DFT results

We ran ωB97M-V//r2SCAN+rVV10 on the reaction RuCp2 → Ru(C5H5)* + C5H5* (RuCp2 = bis(cyclopentadienyl)ruthenium) on amorphous Al₂O₃ slab terminated by 7.2 F per nm² (1.11 nm² cell) (remark: not checked against measurements; a structure isn't fully relaxed; one patch of a glass that a learned potential made; the slab has a lower form) and found that its ΔE, separated reactants → adsorbed products is 1.74 eV. We ran optB88-vdW//r2SCAN+rVV10 on the reaction N-H* + HfCp(NMe2)3 → N-Hf(C5H5)(NMe2)2* + HNMe2 (HfCp(NMe2)3 = (cyclopentadienyl)tris(dimethylamido)hafnium) on β-Si₃N₄(0001) with 6.0 Si-H/nm² and 6.0 NH/nm² (1.50 nm² cell) (remark: r2SCAN+rVV10 missed its lab check on barriers) and found that its reaction barrier from the adsorbed state is 1.53 eV and its ΔE_TS (vs. separated reactants) is 0.61 eV. We ran transition-state theory on optB88-vdW//r2SCAN+rVV10 on tricarbonyl(2,3-dimethylbutadiene)ruthenium adsorbed on clean TiC (100) facet (1.21 nm² cell, gas at 10 Pa) (remark: not checked against measurements) and found that its log10 of the equilibrium fractional coverage of the molecular (non-dissociated) precursor state at 250 °C, ignoring its reactions is -0.7. When the reaction [C4H9S]* + MoO2Cl2 → Cl* + [C4H9S]MoO2Cl* at a full inhibitor layer of butanethiol (bound by BuSH + OH* → C4H9S* + H2O; 3.8 per nm²), less one molecule per cell, on m-HfO₂(1̄11) with surface hydroxyls present as bridging OH (2.3 nm⁻²) and terminal OH (2.3 nm⁻²) (1.31 nm² cell, gas at 10 Pa) is calculated with transition-state theory on HSE06-D3(BJ)//r2SCAN+rVV10 (remark: not checked against measurements; from a constrained structure, not a true saddle; with estimated vibrations), the Arrhenius activation energy referenced to the adsorbed state at 400 °C is 0.85 eV, the log10 of the forward rate constant from the adsorbed state (s⁻¹) at 400 °C is 6.9 and the log10(forward TOF / s⁻¹) at 400 °C, without the back reaction is 4.2.